First-principles data

rev-vdW-DF2 predicts that the dissociation of adsorbed CH3OH into adsorbed CH3O and H on CH3-precovered Ru(0001) (5.9 CH3 per nm²) (A = 1.02 nm²) (remark: this method missed its lab check on clean surfaces' barriers; any barrier to entering the layer is left out) has an apparent activation energy relative to the gas-phase reactant of 0.08 eV.
optB88-vdW//rev-vdW-DF2 predicts that CH3CH2I* → C2H5* + I* on Mo(110) precovered with 5.3 Br/nm² (A = 1.12 nm²) (remark: the same calculation in rev-vdW-DF2 missed its lab check on clean surfaces' barriers; the layer rearranges into a higher form than its reference, and a lower one may exist; any barrier to entering the layer is left out) has an apparent activation energy relative to the gas-phase reactant of -0.49 eV.